At the transition-state theory on RPBE with r²SCAN+rVV10's prefactor level, a lone Sn adatom on stepped Zn(0001) at the B step (triangular microfacet) (remark: the same calculation in r2SCAN+rVV10 missed its lab check on barriers; the prefactor is assumed, and may be tenfold off) shows an exchange rate per path for step descent at 25 °C of 5.7e+06 s⁻¹, an exchange rate per path for step descent at 100 °C of 6.9e+07 s⁻¹, an exchange rate per path for step descent at 250 °C of 1.2e+09 s⁻¹ and an exchange rate per path for step descent at 400 °C of 5.7e+09 s⁻¹.

At the transition-state theory on RPBE with PBEsol's prefactor level, a single W adatom at an A step (with a square microfacet) of Rh(111) (remark: the same calculation in r2SCAN+rVV10 missed its lab check on barriers; the adatom is metastable, as it's lower once it enters or rearranges the surface; the prefactor is assumed, and may be tenfold off) shows an exchange rate per path for step descent at 25 °C of 1.9e+09 s⁻¹, an exchange rate per path for step descent at 100 °C of 8.2e+09 s⁻¹, an exchange rate per path for step descent at 250 °C of 4.4e+10 s⁻¹ and an exchange rate per path for step descent at 400 °C of 1.1e+11 s⁻¹.

According to transition-state theory on RPBE, a single Sb adatom at a close-packed step of Ni(100) (remark: the same calculation in r2SCAN+rVV10 missed its lab check on barriers; the prefactor is assumed, and may be tenfold off) has an exchange rate per path for step descent at 25 °C of 0.0023 s⁻¹, an exchange rate per path for step descent at 100 °C of 2.4 s⁻¹, an exchange rate per path for step descent at 250 °C of 6700 s⁻¹ and an exchange rate per path for step descent at 400 °C of 540000 s⁻¹.

At the transition-state theory on RPBE with PBEsol's prefactor level, a lone Ti adatom on stepped Pd(111) at the B step (triangular microfacet) (remark: the same calculation in r2SCAN+rVV10 missed its lab check on barriers; the adatom is metastable, as it's lower once it enters or rearranges the surface; the saddle is unconfirmed; the slab's magnetism may be an artefact; the prefactor is assumed, and may be tenfold off; only a scale, as the barrier is under 3 kT) shows an exchange rate per path for step descent at 100 °C of 3.3e+11 s⁻¹, an exchange rate per path for step descent at 250 °C of 6.7e+11 s⁻¹ and an exchange rate per path for step descent at 400 °C of 9.9e+11 s⁻¹.

According to transition-state theory on RPBE with PBEsol's prefactor, a single Rh adatom at a close-packed step of Nb(110) (remark: the same calculation in r2SCAN+rVV10 missed its lab check on barriers; the slab's magnetism may be an artefact; the prefactor is assumed, and may be tenfold off) has an exchange rate per path for step descent at 25 °C of 13 s⁻¹, an exchange rate per path for step descent at 100 °C of 2100 s⁻¹, an exchange rate per path for step descent at 250 °C of 740000 s⁻¹ and an exchange rate per path for step descent at 400 °C of 1.9e+07 s⁻¹.